DFT results

formula	space group	case	lab value	theory	remark	result
Cs2MoCl3Br3	R3m	-	-	GGA-PBE	-	density of states within about 0.2 eV of the Fermi level 0.745 states/eV per atom; spin polarisation near the Fermi level 100 %; largest spin moment on one atom 1.675 μB
Pd3Ag3Sn2	Pmm2, no. 25	biaxial ε∥ = -1.6%, (100) plane	-	GGA-PBEsol	-	density of states within about 0.2 eV of the Fermi level 0.389 states/eV per atom; energy relative to the unstrained cell 5.091 meV/atom; mean in-plane stress, positive in tension -3.328 GPa
CaPb2	P6_3/mmc, no. 194	(0001) biaxial strain, ε∥ = -3%, ε⊥ = 0	-	GGA-PBEsol	-	density of states within about 0.2 eV of the Fermi level 0.498 states/eV per atom; energy relative to the unstrained cell 23.45 meV/atom; mean in-plane stress, positive in tension -4.130 GPa
Au2Ag	P6_3/mmc, no. 194	using the Au2Cu cell parameters	-	PBE+D4	-	density of states within about 0.2 eV of the Fermi level 0.257 states/eV per atom
In4S3Te3	C2/m, no. 12	-	-	PBE+D3(BJ)	-	density of states within about 0.2 eV of the Fermi level 0.175 states/eV per atom
RuCoSi2	P4/mmm	at 3 GPa	-	GGA-PBE	-	density of states within about 0.2 eV of the Fermi level 0.452 states/eV per atom
LuIn2Ga	P4/mmm, no. 123	uniaxial [100] strain of +1.6%, laterally clamped	-	r²SCAN	-	density of states within about 0.2 eV of the Fermi level 0.379 states/eV per atom; mean Fermi velocity 7.754 10⁵ m/s
W3Mo2	Fmmm, no. 69	-	-	revPBE	-	density of states within about 0.2 eV of the Fermi level 0.530 states/eV per atom
RuCoAl2	P4/mmm, no. 123	-1% strain applied along the [110] axis	-	GGA-PBE	-	density of states within about 0.2 eV of the Fermi level 0.562 states/eV per atom; mean Fermi velocity 4.239 10⁵ m/s
MoRuN2	P3m1, no. 156	-	-	revPBE	-	density of states within about 0.2 eV of the Fermi level 0.600 states/eV per atom
TiCoNiSi6	P3m1, no. 156	-	-	GGA-PBEsol	-	density of states within about 0.2 eV of the Fermi level 0.253 states/eV per atom
SnGe	P6_3/mmc, no. 194	-	-	MS2	-	density of states within about 0.2 eV of the Fermi level 0.488 states/eV per atom
PbCdTe2	R-3m, no. 166	(0001) biaxial strain, ε∥ = +1%, ε⊥ = 0	-	GGA-PBE	doubtful	density of states within about 0.2 eV of the Fermi level 0.088 states/eV per atom
Hf3NbN4	C2/m	+2.4% biaxial strain in the (010) plane, other dimensions held	-	GGA-PBEsol	-	density of states within about 0.2 eV of the Fermi level 0.331 states/eV per atom; mean in-plane stress, positive in tension 14.78 GPa
Li2NbBiSe6	R-3, no. 148	-	-	r²SCAN	-	density of states within about 0.2 eV of the Fermi level 0.616 states/eV per atom
NbSnS2Se2	P2/m, no. 10	biaxial ε∥ = -1.6%, (100) plane	-	DFT-LDA	-	density of states within about 0.2 eV of the Fermi level 0.472 states/eV per atom; mean in-plane stress, positive in tension -1.917 GPa
CaMg3	Fm-3m, no. 225	-	-	r²SCAN	-	density of states within about 0.2 eV of the Fermi level 0.494 states/eV per atom; mean Fermi velocity 6.832 10⁵ m/s
WMoRu2Co4	Amm2	-	-	GGA-PBEsol	-	density of states within about 0.2 eV of the Fermi level 0.793 states/eV per atom
VS2	P-3m1	-	-	r²SCAN+rVV10	-	density of states within about 0.2 eV of the Fermi level 0.736 states/eV per atom; mean Fermi velocity 3.065 10⁵ m/s
Hf4TiN5	R-3m, no. 166	-	-	GGA-PBE	-	density of states within about 0.2 eV of the Fermi level 0.327 states/eV per atom
HfTiN2	P4/mmm, no. 123	+0.8% strain applied along the [110] axis	-	GGA-PBEsol	-	density of states within about 0.2 eV of the Fermi level 0.394 states/eV per atom; mean Fermi velocity 7.645 10⁵ m/s; energy relative to the unstrained cell 1.200 meV/atom; uniaxial stress, positive in tension 4.726 GPa
PtCoSi2	Pmc2_1, no. 26	uniaxial [100] strain of +2.4%, laterally clamped	-	GGA-PBEsol	-	density of states within about 0.2 eV of the Fermi level 0.209 states/eV per atom
MgTiCo6C2	P4/mmm, no. 123	-1% strain applied along the [100] axis	-	vdW-DF2	doubtful: the average over energy may be far from the value at the Fermi level itself, and can even change the other way	density of states within about 0.2 eV of the Fermi level 0.432 states/eV per atom
body-centered cubic elemental magnesium	-	-	Mg (hexagonal, P63/mmc): shear modulus = 17.7 GPa, Young's modulus = 45 GPa	r²SCAN+D3(BJ)	-	density of states within about 0.2 eV of the Fermi level 0.376 states/eV per atom; shear modulus (Hill average) 13.11 GPa; Young's modulus (Hill average) 35.55 GPa; elastic constant C11 42.64 GPa; elastic constant C12 40.36 GPa; elastic constant C44 38.38 GPa
NbPtSe4	P2/m, no. 10	at a pressure of 6 GPa	-	PBE+D3(BJ)	-	density of states within about 0.2 eV of the Fermi level 0.664 states/eV per atom
TiTaCSi	R3m, no. 160	at a pressure of 4.5 GPa	-	DFT-LDA	-	density of states within about 0.2 eV of the Fermi level 0.575 states/eV per atom; mean Fermi velocity 4.427 10⁵ m/s
PbGe	P63mc	+0.75% biaxial strain in the (11-20) plane	-	LAK	-	density of states within about 0.2 eV of the Fermi level 0.128 states/eV per atom; energy relative to the unstrained cell 0.882 meV/atom; mean in-plane stress, positive in tension 0.557 GPa
HfTi3Si2Ge2	Pm, no. 6	-3.6% strain applied along the [100] axis	-	DFT-LDA	-	density of states within about 0.2 eV of the Fermi level 0.297 states/eV per atom
Mn6RuPd	P-6m2, no. 187	biaxial ε∥ = +1.5%, (0001) plane	-	GGA-PBE	-	density of states within about 0.2 eV of the Fermi level 1.113 states/eV per atom
Hf2Nb3	Fmmm	-	-	GGA-PBEsol	-	density of states within about 0.2 eV of the Fermi level 1.590 states/eV per atom
alpha-Ti	P63/mmc	-	-	GGA-PBEsol	-	density of states within about 0.2 eV of the Fermi level 1.066 states/eV per atom; mean Fermi velocity 2.748 10⁵ m/s
Fe2CoPd5	P4/mmm	-	-	SCAN	-	density of states within about 0.2 eV of the Fermi level 0.450 states/eV per atom; spin polarisation near the Fermi level -47.62 %; largest spin moment on one atom 3.389 μB